Sc₂Ni₂In (P4/mbm, no. 127); DFT (r2SCAN); plasma energy 3.35 eV; root-mean-square Fermi velocity 3.85 ×10⁵ m/s; ρ0 × λ 18.5 ×10⁻¹⁶ Ω m²; min. plasma freq. 2.67 eV; maximum plasma frequency 4.40 eV; product of resistivity and electron mean free path along the most favourable axis 12.0 ×10⁻¹⁶ Ω m²
Hf₃ZnIn₂ (P4/mmm, no. 123); DFT (r2SCAN); plasma energy 3.92 eV; root-mean-square Fermi velocity 4.79 ×10⁵ m/s; ρ0 × λ 16.6 ×10⁻¹⁶ Ω m²; min. plasma freq. 1.98 eV; maximum plasma frequency 4.59 eV; product of resistivity and electron mean free path along the most favourable axis 12.2 ×10⁻¹⁶ Ω m²
Y₆Co₂Pt (Immm, no. 71); DFT (r2SCAN); plasma energy 1.55 eV; root-mean-square Fermi velocity 1.69 ×10⁵ m/s; ρ0 × λ 38.0 ×10⁻¹⁶ Ω m²; min. plasma freq. 1.18 eV; maximum plasma frequency 1.79 eV; product of resistivity and electron mean free path along the most favourable axis 29.0 ×10⁻¹⁶ Ω m²
PdAl₃ (Pnma, no. 62); DFT (r2SCAN); plasma energy 5.50 eV; root-mean-square Fermi velocity 8.78 ×10⁵ m/s; ρ0 × λ 15.5 ×10⁻¹⁶ Ω m²; min. plasma freq. 5.05 eV; maximum plasma frequency 5.84 eV; product of resistivity and electron mean free path along the most favourable axis 13.6 ×10⁻¹⁶ Ω m²